Calculated properties

Calculations on NiAs-type ZrTe with PET-OMAD-S (machine-learned potential) yield an enthalpy of formation of -0.92 eV/atom. Calculations on Rb$_2$AuCuTe$_2$ [C2/m, no. 12] with HSE06 yield an enthalpy of formation of -0.76 eV/atom. With r2SCAN+D3(BJ), we obtain for AuCl$_3$ [P2$_1$/c, no. 14] (remark: doubtful: it includes the strain energy of another functional's geometry) an enthalpy of formation of -0.41 eV/atom. When AuCl3 (P21/c) is measured, the formation enthalpy is -115.1 kJ/mol (298 K). With HSE06, we obtain for AuAgCu$_2$In$_2$ [P3m1, no. 156] (remark: doubtful: it includes the strain energy of another functional's geometry) an enthalpy of formation of -0.05 eV/atom.